Computed values

Crystal, Symmetry, Method, Result
lanthanum iridium silicide (LaIrSi), P213, r2SCAN meta-GGA, elastic constant (C11) 140 GPa; elastic constant (C12) 107 GPa; elastic constant (C44) 29.3 GPa
Y2Ru2Sn, C2/c, r2SCAN meta-GGA, elastic constant (C11) 167 GPa; elastic constant (C12) 76.2 GPa; elastic constant (C13) 90.3 GPa; elastic constant (C22) 145 GPa; elastic constant (C23) 80.8 GPa; elastic constant (C33) 170 GPa
Y-Mg-Rh-Ga compound Y2MgRh4Ga3, P-4m2, r2SCAN meta-GGA, elastic constant (C11) 155 GPa; elastic constant (C12) 91.8 GPa; elastic constant (C13) 117 GPa; elastic constant (C33) 156 GPa; elastic constant (C44) 17.1 GPa; elastic constant (C66) 43.9 GPa
Cd2Sn2SbP3, C2, r2SCAN+rVV10, elastic constant (C46) 0.0 GPa
C16H14N2O4, P-1, r2SCAN+rVV10, elastic constant (C11) 30.7 GPa; elastic constant (C12) 31.1 GPa; elastic constant (C13) 17.9 GPa; elastic constant (C22) 51.4 GPa; elastic constant (C23) 18.8 GPa; elastic constant (C33) 17.4 GPa
Y6Sn2SbSe3, C2/m, r2SCAN+rVV10, elastic constant (C46) -11.7 GPa
Ag3Zn2Ga3, P-1, r2SCAN meta-GGA, elastic constant (C24) -19.5 GPa; elastic constant (C25) -5.2 GPa; elastic constant (C26) 18.1 GPa; elastic constant (C34) -15.5 GPa; elastic constant (C35) 16.2 GPa; elastic constant (C36) 1.0 GPa
C4H8BF4LiO, P21/c, r2SCAN+rVV10, elastic constant (C44) 3.0 GPa; elastic constant (C55) 8.3 GPa; elastic constant (C66) 1.2 GPa; elastic constant (C15) -3.8 GPa; elastic constant (C25) 3.0 GPa; elastic constant (C35) 2.5 GPa
Y-Ga-Al compound Y3Ga4Al7, C2/m, r2SCAN meta-GGA, elastic constant (C11) 140 GPa; elastic constant (C12) 51.4 GPa; elastic constant (C13) 48.6 GPa; elastic constant (C22) 133 GPa; elastic constant (C23) 71.9 GPa; elastic constant (C33) 134 GPa
V-Co-Ni compound VCoNi6, Amm2, r2SCAN meta-GGA, elastic constant (C11) 292 GPa; elastic constant (C12) 168 GPa; elastic constant (C13) 189 GPa; elastic constant (C22) 316 GPa; elastic constant (C23) 164 GPa; elastic constant (C33) 299 GPa
SrSnOSe, Pnma, r2SCAN+rVV10, elastic constant (C44) 18.1 GPa; elastic constant (C55) 25.8 GPa; elastic constant (C66) 17.6 GPa
hafnium nickel silicide (Hf3Ni4Si4), Immm, r2SCAN meta-GGA, elastic constant (C11) 338 GPa; elastic constant (C12) 126 GPa; elastic constant (C13) 109 GPa; elastic constant (C22) 326 GPa; elastic constant (C23) 98.3 GPa; elastic constant (C33) 375 GPa
YAgAl3, I4mm, r2SCAN meta-GGA, elastic constant (C11) 135 GPa; elastic constant (C12) 62.1 GPa; elastic constant (C13) 67.3 GPa; elastic constant (C33) 136 GPa; elastic constant (C44) 54.7 GPa; elastic constant (C66) 60.8 GPa
Zr-Zn-Ga compound Zr3Zn4Ga2, C2/m, r2SCAN meta-GGA, elastic constant (C44) 96.0 GPa; elastic constant (C55) 65.1 GPa; elastic constant (C66) 95.0 GPa; elastic constant (C15) -11.1 GPa; elastic constant (C25) 10.7 GPa; elastic constant (C35) -20.5 GPa
Sr2Ca6Pd, Fm-3m, r2SCAN meta-GGA, elastic constant (C11) 24.5 GPa; elastic constant (C12) 14.3 GPa; elastic constant (C44) 14.0 GPa
nickel cobalt telluride (NiCo2Te4), Fd-3m, r2SCAN meta-GGA, elastic constant (C11) 154 GPa; elastic constant (C12) 59.8 GPa; elastic constant (C44) 41.6 GPa
CaNb2O3(PO4)2, C2/c, r2SCAN meta-GGA, elastic constant (C46) 13.3 GPa
CaFeGe2O6, C2/c, r2SCAN+U, elastic constant (C44) 51.5 GPa; elastic constant (C55) 36.8 GPa; elastic constant (C66) 24.2 GPa; elastic constant (C15) 12.1 GPa; elastic constant (C25) 2.4 GPa; elastic constant (C35) 12.4 GPa
strontium indium nitride (Sr6In2N), Fm-3m, r2SCAN meta-GGA, elastic constant (C11) 39.1 GPa; elastic constant (C12) 19.9 GPa; elastic constant (C44) 24.2 GPa
Ba-Mg-Pt-Ga compound Ba2MgPt4Ga3, P-4m2, r2SCAN meta-GGA, elastic constant (C11) 122 GPa; elastic constant (C12) 51.6 GPa; elastic constant (C13) 78.6 GPa; elastic constant (C33) 112 GPa; elastic constant (C44) 32.4 GPa; elastic constant (C66) 3.4 GPa
barium yttrium manganese oxide (Ba2YMn3O8), P4/mmm, r2SCAN+U, elastic constant (C11) 268 GPa; elastic constant (C12) 143 GPa; elastic constant (C13) 70.2 GPa; elastic constant (C33) 211 GPa; elastic constant (C44) 70.3 GPa; elastic constant (C66) 130 GPa
Au-Zn-Al compound Au6Zn5Al, C2/m, r2SCAN meta-GGA, elastic constant (C11) 178 GPa; elastic constant (C12) 130 GPa; elastic constant (C13) 102 GPa; elastic constant (C22) 145 GPa; elastic constant (C23) 131 GPa; elastic constant (C33) 169 GPa
C2H9N4NaO3S, P-1, r2SCAN+rVV10, elastic constant (C24) 1.3 GPa; elastic constant (C25) 2.3 GPa; elastic constant (C26) -2.1 GPa; elastic constant (C34) 0.8 GPa; elastic constant (C35) 5.8 GPa; elastic constant (C36) 0.2 GPa
BaSr5Ca2, Pbam, r2SCAN meta-GGA, elastic constant (C44) 9.7 GPa; elastic constant (C55) 11.5 GPa; elastic constant (C66) 2.5 GPa